Simulation summary

## Li3Sb (space group Fm-3m, No. 225)
r2SCAN results
conduction-band effective mass: 0.36 m0